Simulation summary

Compound  Space group  Theory  Energy of mixing from Si4Ge3Sn and Si4C3Sn in the P3m1 structure [meV/atom]
ordered Si2Ge0.5Sn0.5C  Cm, monoclinic  MACE-MPA-0 (machine-learned potential)  121.5